According to LAK on r2SCAN geometries, an O atom (bonded to 2 In, 1 Ga and 1 Zn; 3.39 Å from the defect) at interstitial H (charge +1; as a hydroxyl; nearest metals In at 2.5 Å, In at 2.7 Å, In at 2.7 Å, Ga at 2.7 Å and Ga at 2.8 Å) in am-InGaZnO4 (remark: such values missed their lab check; a learned potential made the glass) has a ¹⁷O quadrupole coupling C_Q (eQV_zz/h) of 1.59 MHz.